Computed values

CdHg3Te4 (P-43m), neutral Cd vacancy, 32-atom cell, from the pure elements
functional: PET-OMat-S+D3(BJ) (machine-learned potential)
ΔE_f: 1.64 eV

PtNiSi (I-4m2), Ni_Si^{×}, 24-atom supercell, referenced to the pure elements
functional: GGA-PBE
ΔE_f: 2.35 eV

Ba3Hf2SnO9 (P4/mmm), N_O (site 2 of 4), 11.1% N substitution
functional: GGA-PBEsol
net spin magnetic moment per cell: 1 μB
largest single-site spin moment (m_max): 0.515 μB

B2 CoFe (Pm-3m), (110) surface plane, 9.9 Å thin film
functional: DFT-LDA
DOS near E_F (about ±0.2 eV): 0.740 states/eV per atom
largest single-site spin moment (m_max): 2.866 μB

CdZn3O4 (Amm2)
functional: MACE-MPA-0 (machine-learned potential)
shear modulus (VRH average): 26.81 GPa
Young's modulus E in the Hill approximation: 74.08 GPa
Poisson's ratio (Voigt–Reuss–Hill average): 0.381
polycrystalline longitudinal sound velocity: 5.057 km s⁻¹
polycrystalline transverse sound velocity: 2.216 km s⁻¹
elastic Debye temperature θ_D: 307.9 K

PtSeTe (Cm)
functional: GGA-PBEsol
DOS near E_F (about ±0.4 eV): 0.358 states/eV per atom

HfZrO4, (001) film, about 8 Å thick ({101} on the underlying tetragonal axes)
functional: HSE06@PBE
computed E_g: 5.14 eV

W2MoSi6 (C222), (001) surface plane, 13.2 Å thin film
functional: GGA-PBEsol
surface formation energy: 2.27 J/m^2

NiSi (Pmmn), (001) surface plane, 18.7 Å thin film
functional: PET-OMat-S (machine-learned potential)
surface formation energy: 1.90 J/m^2

IrO2 (P42/mnm), (001) surface plane, 7.9 Å thin film
functional: WC
DOS near E_F (about ±0.2 eV): 0.838 states/eV per atom

Zn2SeTe (P3m1), (11-20) surface plane, 6.3 Å thin film
functional: PET-OMAD-S (machine-learned potential)
surface formation energy: 0.29 J/m^2

GeBi2Te4, v_Te^{×} (next to 3 Bi and 3 Ge) in a sheet, +3% in-plane biaxial strain, 28-atom supercell
functional: GGA-PBE
remark: doubtful
electron affinity (EA): 4.46 eV